Calculated properties

Calculations on cubic Ag3VSe4 in P-43m with DFT-PBEsol yield a lowest optical phonon frequency at Γ (imaginary shown as negative) of 38.85 cm^-1 and a birefringence (n_e − n_o) of 0.000.

With r²SCAN+D3(BJ), we obtain for monoclinic ordered Ga0.5Al0.5P in C2/m (at 2 GPa) a lowest optical phonon frequency at Γ (imaginary shown as negative) of 76.01 cm^-1.